Simulation summary

compound & space group & system & method & remark & result \\
\hline
Mo3Co2NiSi3 & P3m1 & (11-20) surface, 7.6 Å film & PBEsol & - & work function Φ 4.6 eV \\
CaSnO3 (calcium tin oxide) & Cmcm, no. 63 & - & PBEsol & doubtful & harmonic average of the effective mass of holes over crystal directions 1.201 mₑ \\